First-principles data

Crystal & Space group & Functional & Result \\
\hline
Ta10IrPd & P-1 & r²SCAN & density 16.83 g/cm³; mean distance to the nearest neighbour 2.798 Å; lattice constant a 5.407 Å; lattice constant b 6.656 Å; lattice constant c 7.008 Å; mean distance from Pd to its 14 nearest neighbours 3.013 Å \\
Ti3Ir3Si2Ge & P-6, hexagonal & r²SCAN & density 10.65 g/cm³; mean distance to the nearest neighbour 2.492 Å; lattice constant a 6.346 Å; lattice constant c 3.795 Å; mean distance from Ge to its 9 nearest neighbours 2.632 Å; mean distance from Si to its 9 nearest neighbours 2.552 Å \\
TiMoW4PtAl & Pm & r²SCAN & density 14.73 g/cm³; mean distance to the nearest neighbour 2.540 Å; lattice constant a 4.968 Å; lattice constant b 5.028 Å; lattice constant c 4.971 Å; β of the conventional cell 90.10 ° \\
MgZnW2N4 & Imm2 & r²SCAN & density 10.87 g/cm³; mean distance to the nearest neighbour 2.133 Å; lattice constant a 2.913 Å; lattice constant b 21.37 Å; lattice constant c 5.038 Å; mean distance from Mg to its 6 nearest neighbours 2.165 Å \\
Hf2TiTe9 & P-1 & rVV10 & density 7.243 g/cm³; mean distance to the nearest neighbour 2.908 Å; lattice constant a 7.175 Å; lattice constant b 9.842 Å; lattice constant c 10.92 Å; mean distance from Hf to its 8 nearest neighbours 3.033 Å \\
Ir2Ni3Pt9Ag2 & I4/mmm, tetragonal & PBEsol & density 18.40 g/cm³; mean distance to the nearest neighbour 2.668 Å; lattice constant a 5.442 Å; lattice constant c 15.43 Å; mean distance from Ni to its 12 nearest neighbours 2.708 Å; mean distance from Pt to its 12 nearest neighbours 2.729 Å \\
Co2AsPS2 & Pm & r²SCAN & density 5.671 g/cm³; mean distance to the nearest neighbour 2.227 Å; mean distance from P to its 4 nearest neighbours 2.237 Å; mean distance from As to its 4 nearest neighbours 2.295 Å \\
Al7InP8 & P-3m1, trigonal & r²SCAN & density 3.443 g/cm³; mean distance to the nearest neighbour 2.510 Å; lattice constant a 7.251 Å; lattice constant c 5.842 Å; mean distance from Al to its 6 nearest neighbours 2.540 Å; mean distance from In to its 6 nearest neighbours 2.650 Å \\